According to CCSD(T)//PBE0-D3(BJ), the gas-phase reaction BMe2(StBu) → BMe2 + StBu (remark: not checked against measurements) has a bond dissociation enthalpy (BDE) at 298 K of 438.0 kJ mol⁻¹. At the DD-r2SCAN level, Ge_Ga–V_Ga in gallium nitride (GaN) (in its lowest form at each charge) (remark: not checked against measurements) shows a lowest principal value of the force dipole tensor at defect charge q = -1, Fermi level at the top of the valence band (positive when it dilates the crystal) of 0.0 eV, a middle eigenvalue of the elastic dipole tensor, charge state -1, E_F at the valence band maximum (positive for lattice expansion) of 2.3 eV and a most positive principal value of the elastic dipole tensor for charge state -1, Fermi level pinned at the VBM (positive for an expansive defect) of 2.4 eV. At the r2SCAN meta-GGA level, an O atom (bonded to 2 Ga and 1 Zn at 1.79 to 2.10 Å) in amorphous In-Ga-Zn oxide (In:Ga:Zn = 1:1:4) (defect-free, quenched sample 2) (remark: such values missed their lab check; a learned potential made the glass) shows an electric quadrupole coupling constant C_Q of the O-17 nucleus of 4.64 MHz and an EFG asymmetry parameter η of 0.77. At the r2SCAN-D4//ωB97X-D3(BJ) level, gaseous CF3CHFCF3 (name: 1,1,1,2,3,3,3-heptafluoropropane) (remark: not checked against measurements) shows an adiabatic EA (large bond elongation in the anion) of 0.41 eV and an E(neutral) − E(anion) at the optimised anion geometry (strongly stretched) of 3.20 eV. At the transition-state theory on RPBE//r2SCAN+rVV10 level, the etch step (*Si)(*SiH)SiCl2 + HCl(g) → (*SiH)SiCl3 + *SiH (HCl breaking the Si-Si back bond; once the site has reacted with 1 HCl) on H-Si(110) surface with each top Si atom singly terminated (1.25 nm² cell) (remark: r2SCAN+rVV10 missed its lab check on barriers) shows a log10 of the forward rate per vacant site (s⁻¹) from the gas at a reactant partial pressure of 1 Torr and 25 °C of -21.6, a log10 of the forward rate per vacant site (s⁻¹) from the gas at a reactant partial pressure of 1 Torr and 250 °C of -11.1 and a log10 of the forward rate per vacant site (s⁻¹) from the gas at a reactant partial pressure of 1 Torr and 600 °C of -5.4. According to transition-state theory on PBEsol, a single Rh adatom at an Al-substituted A-type step of Rh(111), with every second edge atom replaced by Al (remark: the same calculation in r2SCAN+rVV10 missed its lab check on barriers; the added element's arrangement is assumed) has a per-path rate constant for adatom hopping on the terrace at 25 °C of 5.7e+09 s⁻¹, a per-path rate constant for adatom hopping on the terrace at 100 °C of 1.9e+10 s⁻¹ and a per-path rate constant for adatom hopping on the terrace at 250 °C of 7.1e+10 s⁻¹. According to ωB97M-V/SMD//B3LYP-D4 with no outer waters, the aqueous equilibrium [Y(H2O)8]³⁺ + C4H4O6²⁻ ⇌ [Y(C4H4O6)(H2O)5]⁺ + 3 H2O (ligand, in any protonation state: L-tartrate) (remark: this method missed its lab check; the method's mean absolute error on like measurements is 8.1 log units) has a log₁₀ K_bind (25 °C) of 12.6 and a standard Gibbs energy of reaction (Δ_rG°) at 25 °C of -72.0 kJ mol⁻¹. At the HSE06 on r2SCAN+rVV10 geometries level, Nb-doped t-ZrO2 (P42/nmc) with 12.5% of cation sites substituted and 3.12% of cation sites vacant for charge compensation (stress-free, one quasi-random Zr27Nb4O64 cell) (remark: not checked against measurements) shows a theoretical band gap (counting any defect levels) of 4.69 eV. According to r2SCAN meta-GGA, a freestanding 0.72 nm (100) film of cubic nickel disilicide (NiSi2) (Fm-3m, no. 225) (5 atomic layers, both faces Si-terminated, 300 K, current along [011]) (remark: not checked against measurements) has a width-normalized ballistic conductance at ΔE_F = -0.2 eV of 9.11 G₀/nm, a width-normalized ballistic conductance at ΔE_F = -0.1 eV of 9.02 G₀/nm, a width-normalized ballistic conductance at ΔE_F = +0.1 eV of 9.12 G₀/nm and a width-normalized ballistic conductance at ΔE_F = +0.2 eV of 9.22 G₀/nm. According to B3LYP-D4/C-PCM, F⁻ attack in aqueous solution that breaks the Si–Si bond of Si(OH)2-Si on a (100)-type edge of a ten-atom silicon cage passivated with hydrogen (3 further explicit waters, etchant at 1 mol/L, associative path) (remark: this method missed its lab check) has a free energy rise between the two structures that determine the ωB97M-V barrier (25 °C) of 53.3 kJ mol⁻¹. At the r2SCAN+rVV10 level, polar orthorhombic (Pca21) Hf0.5Zr0.5O2 with Al on 6.25% of the cation sites and compensating vacancies on 1.56% of the O sites ((111) film at -1% biaxial strain, one quasi-random Hf15Zr15Al2O63 cell, uniform polarization reversal with the polar and spacer layers swapping roles) shows a volume per cation at the transition state of 33.34 Å3 and a theoretical band gap (at the transition state) of 4.05 eV. According to HSE06 on r2SCAN geometries, an O atom (bonded to 2 In and 1 Ga; 2.69 Å from the defect) at an O vacancy holding two H (charge 0; as two H on metals; the missing O was bonded to 3 In; nearest metals In at 1.9 Å, In at 2.2 Å, In at 2.3 Å, Zn at 2.9 Å and Zn at 3.2 Å) in amorphous 4:2:3 indium-gallium-zinc oxide (remark: such values missed their lab check; a learned potential made the glass) has an electric quadrupole coupling constant C_Q of the O-17 nucleus of 5.33 MHz. According to GGA-PBEsol, the C_Hf defect in m-hafnia (charge -4, C relaxed off the site, like an interstitial beside a vacancy) has a closest C···O contact distance among O atoms adjacent to C or to its site before relaxation of 1.44 Å, a stretching constant k(C–O) for the nearest O among atoms neighboring C or its starting site of 13.1 eV/Å², an interatomic distance from C to its 2nd nearest O among the neighbours of C and of its original site of 1.45 Å, a longitudinal force constant between C and the 2nd nearest of the O atoms neighboring it or its starting site of 10.7 eV/Å², a closest C···Hf contact distance among Hf atoms adjacent to C or to its site before relaxation of 2.21 Å and a stretching constant k(C–Hf) for the nearest Hf among atoms neighboring C or its starting site of 10.1 eV/Å². At the rev-vdW-DF2 on r2SCAN+rVV10 geometries level, the reaction Si-O + H2 → Si-H + H-O of one molecule with one Si-O bond in fluorosilicate glass (SiOF) with 7% F (modelled as Si36F8O68) (at one 1.63 Å bond picked for a low product, with the attacked Si bonded to 4 O, and the leaving O to 2 Si at an angle of 123° to the bond) (remark: barely checked against measurements; the glass is a bond-switching model; probably about 0.2 eV too low, to judge by coupled cluster on molecules) shows a ΔE‡ (relative to the separated gas molecule and glass) of 2.10 eV and an activation energy E_a from the lowest-energy pre-reaction state at the bond of 2.08 eV. At the transition-state theory on r2SCAN+rVV10 level, the reaction Si-O + HF → Si-F + H-O of one molecule with one Si-O bond in organosilica glass (SiCOH) with Si:CH3 = 3:1 (model composition Si30C10O55H30) (at one 1.63 Å bond picked for a low transition state, with the attacked Si bonded to 4 O, and the leaving O to 2 Si at an angle of 127° to the bond) (remark: not checked against measurements; the glass is a bond-switching model; may be several orders of magnitude too high; no tunnelling or back reaction) shows a decadic logarithm of the rate coefficient in s⁻¹ for a molecule in the site neighbouring the bond at 25 °C of -6.0 and a log10 of the rate in s⁻¹, normalized per bond, at the equilibrium gas loading for 1 bar and 25 °C of -6.0. According to a collision-limit estimate on CCSD(T)//PBE0-D3(BJ), the gas-phase reaction ZnH(OMe) → Zn(OMe) + H (remark: not checked against measurements) has a log10 of the upper limit to the high-pressure-limit rate constant (s⁻¹) at 200 °C of -21.6, a log10 of the upper limit to the high-pressure-limit rate constant (s⁻¹) at 300 °C of -15.0 and a log10 of the upper limit to the high-pressure-limit rate constant (s⁻¹) at 400 °C of -10.3. At the HSE06-D3//r2SCAN+rVV10 level, acetic acid adsorbed on bare rutile TiO2(110) (coverage 0.87 per nm², intact) (remark: depends on the slab's thickness; at best metastable, as a reacted form is lower in r2SCAN+rVV10) shows an adsorption energy (negative if bound) of -1.55 eV. At the transition-state theory on r2SCAN+rVV10 level, MoCl5 adsorbed on a full inhibitor layer of phenylphosphonic acid (bound by PhPO3H2 + OH* → PC6H6O3* + H2O; 3.4 per nm²), less one molecule per cell, on amorphous SiO2 with 4.1 OH per nm² (1.45 nm² cell, gas at 10 Pa) (remark: not checked against measurements; one patch of a glass that a learned potential made; the slab has a lower form; with estimated vibrations) shows a log10 of the equilibrium fractional coverage by the intact molecule at 400 °C, ignoring reactions of -0.4. According to optB88-vdW//r2SCAN+rVV10, the reaction SiMe3(NMe2) → SiMe3* + NMe2* (with further changes of bonds; SiMe3(NMe2) = (dimethylamino)trimethylsilane) on Cu2O(100) with 5.6 bridging OH per 100 Å² (model for the native oxide on copper) (1.43 nm² cell) (remark: r2SCAN+rVV10 missed its lab check on barriers) has an energy barrier with respect to the adsorbed state of 1.57 eV and an E_TS relative to the separated reactants of 0.54 eV. At the HSE06 hybrid DFT level, O_i–O_i in cubic indium(III) oxide (in its lowest form at each charge) (remark: the supercell may bias an open shell's anisotropy; not checked against measurements) shows a lower bound over defect orientations of the formation energy change per unit tensile biaxial strain in the (001) plane, charge +1, Fermi level at VBM of -219 meV/%, a (dE_f/dε_∥)_max over orientations, (001) biaxial strain, tension positive, q = +1, E_F = E_VBM of -189 meV/%, a strain sensitivity of the defect formation energy under [110] uniaxial tensile stress, signed minimum over orientations (q = +1, Fermi level at VBM) of -133 meV/% and an upper limit over orientations of the formation energy vs. tensile strain slope, uniaxial stress along [110], charge +1, Fermi energy at the valence band edge of -15 meV/%. At the PBE0-D3(BJ)//ωB97X-D3(BJ) level, gaseous ScCl3(OH2) (name: aquatrichloroscandium) (remark: not checked against measurements) shows a vertical ionization potential of 10.60 eV, an adiabatic IE of 10.00 eV, an EA_vert of 0.64 eV, an adiabatic electron affinity (AEA) of 1.03 eV and a VDE of the anion of 1.79 eV. At the rev-vdW-DF2 level, the reaction Ru(acac)3* → Ru(CH3C(O)CHC(CH2)O)(acac)2* + H* on Ru(0001) precovered with 7.5 H per nm² (1.59 nm² cell, acac: acetylacetonate) (remark: this method missed its lab check on clean surfaces' barriers; any barrier to entering the layer is left out) shows an E_TS relative to the gas-phase reactant of -2.61 eV. At the r2SCAN + Boltzmann transport with a constant relaxation time level, Ta3Sb (Pm-3n) (r2SCAN structure) (remark: this method missed its lab check on Hall coefficients for a constant mean free path) shows a weak-field ordinary Hall coefficient at 295 K of 0.978 ×10⁻¹⁰ m³/C. At the transition-state theory on r2SCAN+rVV10 level, the reaction SiH4(g) → SiH3* + H* (dissociative adsorption) at the two atoms of one dimer (bare Si and bare Si) on clean Si0.5Ge0.5(001) 2x1 (2.46 nm² cell) (remark: this method missed its lab check on barriers; one random arrangement of the alloy) shows a log10 of the rate in s⁻¹ per unoccupied site for gas-phase reactant at 1 Torr crossing the barrier at 400 °C of 3.3, a log10 of the rate in s⁻¹ per unoccupied site for gas-phase reactant at 1 Torr crossing the barrier at 600 °C of 3.2, a log10 of the rate in s⁻¹ per unoccupied site for gas-phase reactant at 1 Torr crossing the barrier at 800 °C of 3.2, a log10 of the rate in s⁻¹ per unoccupied site for gas-phase reactant at 1 Torr crossing the barrier at 1000 °C of 3.3, a common logarithm of the rate constant in s⁻¹ for the adsorbed reactant to cross the barrier at 400 °C of 9.4 and a common logarithm of the rate constant in s⁻¹ for the adsorbed reactant to cross the barrier at 600 °C of 10.0. According to rev-vdW-DF2//r2SCAN+rVV10, hexafluoroacetylacetone (enol) adsorbed on bare rutile SnO2(110) (coverage 0.78 per nm², intact) (remark: not checked against measurements; depends on the slab's thickness; at best metastable, as a reacted form is lower in r2SCAN+rVV10) has an adsorption energy (negative if bound) of -1.76 eV. According to LC-ωPBE-D3(BJ)/SMD//B3LYP-D4, the aqueous reaction HF + InCl2(PH2)(H2O) → PH3 + InFCl2(H2O) (undissociated molecules at 1 mol/L in pure water, no explicit solvent) (remark: checked against only a few measurements; the continuum hydrates HF too weakly) has a reaction Gibbs energy Δ_rG at 25 °C of -9.6 kJ mol⁻¹. According to HSE06 (partly with r2SCAN force constants) + T-matrix and Boltzmann transport, P on O's site in ZnInGaO4 (R3m) (ordered model, (3 Ga + 1 Zn)-coordinated O site, charge +1, P relaxed off the site, no free-carrier scattering, 1e20 defects/cm³) (remark: the same calculation in r2SCAN missed its lab check on dopants that give free carriers; the real, disordered material conducts heat much less well) has an average phonon-defect relaxation rate 1/τ at 0.5 THz, mass mismatch only of 0.00024 ns⁻¹, an average phonon-defect relaxation rate 1/τ at 1 THz, mass mismatch only of 0.0038 ns⁻¹, an average phonon-defect relaxation rate 1/τ at 1.5 THz, mass mismatch only of 0.019 ns⁻¹, an average phonon-defect relaxation rate 1/τ at 2 THz, mass mismatch only of 0.053 ns⁻¹, an average phonon-defect relaxation rate 1/τ at 3 THz, mass mismatch only of 0.33 ns⁻¹ and an average phonon-defect relaxation rate 1/τ at 4 THz, mass mismatch only of 0.95 ns⁻¹. According to rev-vdW-DF2 with HSE06 band edges, a vanadium-for-Ta substitution in B-tantala (C2/c, no. 15) (with the pure elements as reservoirs) (remark: not checked against measurements) has a midgap formation energy of 2.38 eV and a most stable charge state with the Fermi level at midgap of 0.00 e. At the r2SCAN meta-GGA level, an O atom (bonded to 3 Ga; 3.84 Å from the defect) at interstitial H (charge -1; as a hydroxyl; nearest metals In at 2.6 Å, In at 2.8 Å, Ga at 2.9 Å, Ga at 3.0 Å and Ga at 3.4 Å) in indium gallium oxide (amorphous, 1 In per 2 Ga) (remark: such values missed their lab check; a learned potential made the glass; metals trap two of the electrons, and in HSE06 such forms are almost never as stable as charge +1) shows an electric quadrupole coupling constant C_Q of the O-17 nucleus of 5.57 MHz and an EFG asymmetry parameter η of 0.57. At the HSE06 hybrid DFT level, the F_O defect in monoclinic zirconium dioxide (P21/c, no. 14) (charge 0, spin 1/2, on the O site with 3 Zr at a mean 2.09 Å, about C1 symmetry, nucleus: Zr with 7 O at 2.03 to 2.29 Å, 3.95 Å from the atom with the most spin) (remark: not checked against measurements) shows a ⁹¹Zr quadrupole coupling constant C_Q of -27.6 MHz and an EFG asymmetry parameter η of 0.37. According to PBEsol ΔSCF on HSE06 geometries, a Si atom (bonded to 4 O at 1.59 to 1.62 Å; 3.4 Å from the defect's centre; 2.4 Å into the amorphous SiO2 from the interface) at interstitial H (charge -1; 0.1 Å into the Si from the interface) in a stack of SiO2 layer on the (110) surface of silicon (remark: atoms' shifts narrowly missed their lab check; one small model of the interface; the frozen core made Si's shifts 12% too large in test molecules) has a ΔBE (Si 2p, same atom, with defect minus without) of -0.74 eV, an initial-state contribution to the Si 2p core-level shift relative to the same atom without the defect of -0.71 eV and a final-state (screening) contribution to the Si 2p binding energy shift relative to the same atom in the defect-free structure of -0.03 eV. According to HSE06 on r2SCAN geometries, an O atom (bonded to 1 In and 2 Ga; to 1 In, 1 Ga and 1 Zn without the defect; 2.66 Å from the defect) at an O vacancy holding two H (charge 0; as two H on metals; the missing O was bonded to 2 In and 2 Zn; nearest metals Zn at 1.9 Å, In at 2.2 Å, Zn at 2.5 Å, In at 2.5 Å and Zn at 3.0 Å) in amorphous In-Ga-Zn oxide (In:Ga:Zn = 3:1:1) (remark: such values missed their lab check; a learned potential made the glass) has an electric quadrupole coupling constant C_Q of the O-17 nucleus of 5.80 MHz.